OH-terminated amorphous SiO2 (4.1 OH nm⁻²), reaction O-H* + Hf(NMe2)4 → O-Hf(NMe2)3* + HNMe2 (Hf(NMe2)4 = tetrakis(dimethylamido)hafnium) at a full inhibitor layer of acetic acid (bound by AcOH + OH* → C2H3O2* + H2O; 3.4 per nm²), cell footprint 1.45 nm², gas pressure set to 10 Pa | transition-state theory on ωB97M-V//r2SCAN+rVV10 (remark: not checked against measurements; from a constrained structure, not a true saddle; one patch of a glass that a learned potential made; the slab has a lower form; with estimated vibrations) | log10 of the net rate per site in s⁻¹ at 150 °C, ignoring competing reactions: -6.2 | log10 of the net rate per site in s⁻¹ at 250 °C, ignoring competing reactions: -6.0 | log10 of the net rate per site in s⁻¹ at 350 °C, ignoring competing reactions: -5.9
amorphous Si3N4, surface groups: 4.3 NH2/nm² + 4.3 NH/nm², reaction N-[C3H7Cl2Si]* + HfCl4 → N-HfCl3* + [C3H7Cl2Si]Cl at a full inhibitor layer of trichloro(propyl)silane (bound by Si(nPr)Cl3 + H* → SiC3H7Cl2* + HCl; 2.6 per nm²), less one molecule per cell,, cell footprint 1.16 nm², gas pressure set to 10 Pa | transition-state theory on optB88-vdW//r2SCAN+rVV10 (remark: not checked against measurements; an unconfirmed saddle; its edge-sharing tetrahedra may be unusually reactive; one patch of a glass that a learned potential made; the slab has a lower form; with estimated vibrations) | log10 of the net rate per site in s⁻¹ at 150 °C, ignoring competing reactions: -13.7 | log10 of the net rate per site in s⁻¹ at 250 °C, ignoring competing reactions: -11.4 | log10 of the net rate per site in s⁻¹ at 350 °C, ignoring competing reactions: -9.9
OH-terminated amorphous HfO2 (6.7 OH nm⁻²), reaction Si(nPr)(OMe)3 → Si(nPr)(OMe)2* + OMe* (with further changes of bonds; Si(nPr)(OMe)3 = trimethoxy(propyl)silane), cell footprint 1.19 nm², gas pressure set to 10 Pa | transition-state theory on rev-vdW-DF2//r2SCAN+rVV10 (remark: this method missed its lab check on sticking probabilities; a lower path may exist; one patch of a glass that a learned potential made; other bonds change too; the product can fall back, so it assumes a further step that takes 1 s; with estimated vibrations) | log10 of the net rate per site in s⁻¹ at 150 °C, ignoring competing reactions: -1.7 | log10 of the net rate per site in s⁻¹ at 250 °C, ignoring competing reactions: -2.9 | log10 of the net rate per site in s⁻¹ at 350 °C, ignoring competing reactions: -5.4 | log10 of the net rate per site in s⁻¹ at 450 °C, ignoring competing reactions: -7.3
clean (110) surface of tungsten, reaction AcOH → OAc* + H* (by O-H scission; AcOH = acetic acid), cell footprint 1.13 nm², gas pressure set to 10 Pa | transition-state theory on rev-vdW-DF2//r2SCAN+rVV10 (remark: this method missed its lab check on sticking probabilities; the adsorbed molecule has a nearly broken bond; with estimated vibrations) | log10 of the net rate per site in s⁻¹ at 150 °C, ignoring competing reactions: 4.5 | log10 of the net rate per site in s⁻¹ at 250 °C, ignoring competing reactions: 4.5 | log10 of the net rate per site in s⁻¹ at 350 °C, ignoring competing reactions: 4.4 | log10 of the net rate per site in s⁻¹ at 450 °C, ignoring competing reactions: 4.4
amorphous Al2O3 with 7.2 OH per nm², reaction [C6H5N]H* + Hf(NMe2)4 → [C6H5N]Hf(NMe2)3* + HNMe2 (Hf(NMe2)4 = tetrakis(dimethylamido)hafnium) at a full inhibitor layer of aniline (bound by aniline + OH* → C6H6N* + H2O; 4.5 per nm²), less one molecule per cell,, 1.11 nm² cell, gas at 10 Pa | transition-state theory on rev-vdW-DF2//r2SCAN+rVV10 (remark: not checked against measurements; one patch of a glass that a learned potential made; the slab has a lower form; with estimated vibrations) | log10 of the net rate per site in s⁻¹ at 150 °C, ignoring competing reactions: -22.0 | log10 of the net rate per site in s⁻¹ at 250 °C, ignoring competing reactions: -19.0 | log10 of the net rate per site in s⁻¹ at 350 °C, ignoring competing reactions: -17.0
bare Ru(0001), reaction benzotriazole → C6H4N3* + H* (by C-H scission), 1.01 nm² cell, gas at 10 Pa | transition-state theory on r2SCAN+rVV10 (remark: this method missed its lab check on sticking probabilities; assumes that the H is carried off; with estimated vibrations) | log10 of the net rate per site in s⁻¹ at 150 °C, ignoring competing reactions: 3.5 | log10 of the net rate per site in s⁻¹ at 250 °C, ignoring competing reactions: 4.3 | log10 of the net rate per site in s⁻¹ at 350 °C, ignoring competing reactions: 4.3 | log10 of the net rate per site in s⁻¹ at 450 °C, ignoring competing reactions: 4.3
bare TiN(100), reaction [C5H7O2]* + HfCl4 → Cl* + [C5H7O2]HfCl3* at a full inhibitor layer of acetylacetone (enol) (bound by Hacac → C5H7O2* + ½ H2; 3.4 per nm²), 1.78 nm² cell, gas at 10 Pa | transition-state theory on r2SCAN+rVV10 (remark: not checked against measurements; an unconfirmed saddle; other bonds change too; the product can fall back, so it assumes a further step that takes 1 s; with estimated vibrations) | log10 of the net rate per site in s⁻¹ at 150 °C, ignoring competing reactions: -14.9 | log10 of the net rate per site in s⁻¹ at 250 °C, ignoring competing reactions: -14.6 | log10 of the net rate per site in s⁻¹ at 350 °C, ignoring competing reactions: -14.3
clean (110) surface of molybdenum, reaction MoCp2H2 → C10H11Mo* + H* (by C-H scission; MoCp2H2 = bis(cyclopentadienyl)dihydridomolybdenum) at a full inhibitor layer of butanethiol (bound by BuSH → C4H9S* + ½ H2; 5.9 per nm²), less one molecule per cell,, cell footprint 1.54 nm², gas pressure set to 10 Pa | transition-state theory on r2SCAN+rVV10 (remark: not checked against measurements; assumes that the H is carried off; from a constrained structure, not a true saddle; the inhibitors move aside, over an unknown barrier; the top may be a constrained point on the way into the layer; with estimated vibrations) | log10 of the net rate per site in s⁻¹ at 150 °C, ignoring competing reactions: -9.8 | log10 of the net rate per site in s⁻¹ at 250 °C, ignoring competing reactions: -8.1 | log10 of the net rate per site in s⁻¹ at 350 °C, ignoring competing reactions: -7.0
clean (111) surface of copper, reaction Ru(EtCp)2 → Ru(EtCp)* + EtCp* (Ru(EtCp)2 = bis(ethylcyclopentadienyl)ruthenium) at a full inhibitor layer of butylphosphonic acid (bound by BuPO3H2 → PC4H10O3* + ½ H2; 5.4 per nm²), cell footprint 1.48 nm², gas pressure set to 10 Pa | transition-state theory on optB88-vdW//r2SCAN+rVV10 (remark: not checked against measurements; a surface atom is drawn up, over an unknown barrier; from a constrained structure, not a true saddle; the final products' energy is unknown; with estimated vibrations) | log10 of the net rate per site in s⁻¹ at 150 °C, ignoring competing reactions: -42.5 | log10 of the net rate per site in s⁻¹ at 250 °C, ignoring competing reactions: -34.5 | log10 of the net rate per site in s⁻¹ at 350 °C, ignoring competing reactions: -29.0
Cu2O(100) with 5.6 bridging OH/nm² (model of native copper oxide), reaction O-H* + Ru(tmm)(CO)3 → O-Ru(CO)3(tmm·H)* (Ru(tmm)(CO)3 = tricarbonyl(trimethylenemethane)ruthenium) at a full inhibitor layer of (dimethylamino)trimethylsilane (bound by SiMe3(NMe2) + H* → SiC3H9* + C2H7N; 2.8 per nm²), less one molecule per cell,, cell footprint 1.43 nm², gas pressure set to 10 Pa | transition-state theory on HSE06-D3(BJ)//r2SCAN+rVV10 (remark: not checked against measurements; the product can fall back, so it assumes a further step that takes 1 s; with estimated vibrations) | log10 of the net rate per site in s⁻¹ at 150 °C, ignoring competing reactions: -16.0 | log10 of the net rate per site in s⁻¹ at 250 °C, ignoring competing reactions: -15.6 | log10 of the net rate per site in s⁻¹ at 350 °C, ignoring competing reactions: -15.3